Simulation summary

Crystal; Space group; System; Theory; Remark; Substitution energy [eV]
B-Ta2O5; -; Na substituting for Ta (Na_Ta), site fraction 1/8; DFT (r2SCAN); -; 13.37
hexagonal MnCoGe; P63/mmc; Al substituting for Ge, 1 in 12; DFT-PBEsol; -; -0.07
MoTi2C3; Pnma; Ta substituting for Ti (Ta_Ti) (site 1 of 2), site fraction 1/16; hybrid DFT (HSE06); doubtful: the cell isn't fully relaxed; 0.61
wolframite-type TaGaO4; -; Ag substituting for Ga (Ag_Ga), site fraction 1/4; DFT (LDA); doubtful: it includes the strain energy of another functional's geometry; 6.03